Computed values

Task: estimate the binary-encounter-Bethe (BEB) theory on Hartree-Fock orbitals with an ωB97M-V threshold result for gaseous Si(nPr)(OMe)3 (name: trimethoxy(propyl)silane) (remark: this method missed its lab check).
Answer: peak total electron-impact ionisation cross-section 22.9 Å²

Q: What does GGA-PBEsol give for La-doped antipolar orthorhombic Pbca ZrO2 with 12.5% La on the cation sites and 3.12% charge-compensating O vacancies on the O sites (0% biaxial strain relative to the polar phase's (111) plane, lowest-energy orientation for this phase, one Zr28La4O62 SQS cell) (remark: not checked against measurements; the polar phase is strongly distorted)?
A: The ΔE relative to the polar Pca2_1 film is 3.2 meV per formula unit.

Task: estimate the r2SCAN+rVV10//rev-vdW-DF2 result for the reaction H2* + Cl* → HCl* + H* on Al-terminated Ni2Al3(10-11) (remark: not checked against measurements).
Answer: reaction energy with each species adsorbed separately 1.46 eV

Q: What does optB86b-vdW on r2SCAN geometries give for zinc diffusion via vacancies in Nb2N (P-31m) (substitutional on the Nb site, paired with V_Nb) (remark: the same calculation in r2SCAN missed its lab check)?
A: The activation energy for diffusion with a frozen-in vacancy concentration is 2.86 eV.

Q: What does HSE06+D3(BJ) give for interstitial O near the interface of amorphous HfO2 on monolayer WSe2 (0.2 Å into the monolayer WSe2 from interface 1, bonded to 1 Hf + 1 Se at charge 0, bonded to 3 Hf at charge -2) (remark: one site in one model; a metastable level; this method missed its lab check; includes rebonding)?
A: The Franck–Condon level for the -1 → 0 charge change, measured up from the VBM of monolayer WSe2 is 0.24 eV, the E_relax after vertical transition (-1 → 0) is 0.91 eV and the offset ΔQ of the potential energy minima in the configuration coordinate diagram, 0/-1 is 7.0 amu^½ Å.

Task: estimate the r²SCAN result for F on O's site next to Ga on Mg's site in MgO (Fm-3m) (charge 0).
Answer: Mg Bader charge averaged over 4 atoms located 2.3 Å from the center of the defect 1.68 e, O Bader charge averaged over 4 atoms located 2.6 Å from the center of the defect -1.63 e, q_Bader(Mg) for one atom 3.1 Å from the defect center 1.66 e, q_Bader(O) for one atom 3.4 Å from the defect center -1.60 e and O Bader charge averaged over 4 atoms located 3.6 Å from the center of the defect -1.67 e

Task: estimate the GGA-PBEsol result for LaLuO3 (perovskite) ((111) film at 0% biaxial strain, space group Pnma, pseudocubic axes a ≤ b ≤ c, single domain at 0 K and fixed strain) (remark: not checked against measurements).
Answer: average static permittivity ⟨ε_s⟩ 31.2, out-of-plane static dielectric constant 32.3, ε_s along a 28.0, ε_b(0) 28.0 and total (ionic + electronic) dielectric constant in the c direction 37.6

Q: What does DD-RSH-CAM give for aluminum-site molybdenum (Mo_Al) in ordered In0.5Al0.5P (P-4m2)?
A: The most positive stable charge state is 1 e and the minimum stable charge state is -1 e.

Task: estimate the HSE result for aluminum-site tantalum (Ta_Al) in corundum (Al2O3) (spin-polarized, total moment 1 μB at charge state -3 and 0 μB at charge state -4, not the lowest-energy structure but a metastable one at charge state -3) (remark: one charge is never the lowest (negative U); an unsure charge correction; such values missed their lab check).
Answer: relaxation energy in charge state -3, from the equilibrium geometry of charge state -4 1.18 eV, Huang–Rhys factor for lattice relaxation after the charge-state change -4 → -3, evaluated in charge state -3 22, energy of the effective phonon mode at charge -3, 1D configuration coordinate for the -3/-4 transition 42 meV, relaxation energy in charge state -4, from the equilibrium geometry of charge state -3 1.18 eV, Huang–Rhys factor for lattice relaxation after the charge-state change -3 → -4, evaluated in charge state -4 22 and energy of the effective phonon mode at charge -4, 1D configuration coordinate for the -3/-4 transition 42 meV

Q: What does ωB97X-D3(BJ) give for gaseous MoF5(NiPr2)⁺ (doublet, cation of: (diisopropylamido)pentafluoromolybdenum) (remark: the ion is at best metastable)?
A: The Hirshfeld charge q(Mo) is 1.18 e, the lowest net atomic charge on F from Hirshfeld population analysis is -0.13 e, the highest q_Hirshfeld among the F atoms is -0.12 e, the Hirshfeld charge on the diisopropylamido ligand is 0.48 e, the Hirshfeld spin population ρ_spin(Mo) is 0.03 and the minimum Hirshfeld spin population on any F atom is -0.01.

Q: What does r²SCAN give for Y at an Mo site in a-Mo2C (mean of the per-site values) (remark: not checked against measurements; a learned potential made the glass; only 1 site gave a value; sites were chosen for an easy hop of the host's atom)?
A: The binding energy to a neighboring Mo vacancy (positive = attractive) is 0.86 eV, the E_m (hop into adjacent Mo vacancy) is 0.56 eV and the E_a(vacancy hop) − E_a(Mo self-hop), from barrier difference minus vacancy binding is -1.05 eV.

Q: What does ωB97X-D3(BJ) give for the Sn(CH3)4 + N2H4 → Sn(NH2NH)(CH3)3 + CH4 protolysis transition state in the gas phase (on the singlet potential energy surface)?
A: The H···C separation in the nascent bond is 1.59 Å and the MBO of the forming H–C bond is 0.44.